Simulation summary

- (101̄4)-oriented rhombohedral Ni₃BeSi₄ surface [R3̄m, no. 166], nonmagnetic calculation: DFT (r2SCAN) surface formation energy 1.62 J/m2
- Ge2SeS [Pmc21], (110) surface: DFT (r2SCAN) surface formation energy 0.26 J/m2
- (213̄1)-oriented rhombohedral Y₆TaO₁₂ surface [R3̄, no. 148]: DFT (r2SCAN) surface formation energy 0.91 J/m2
- triclinic (BF₃)(CF₄)₂(ClO₂F) [P1, no. 1], (201) slab: r²SCAN+rVV10 surface formation energy 0.09 J/m2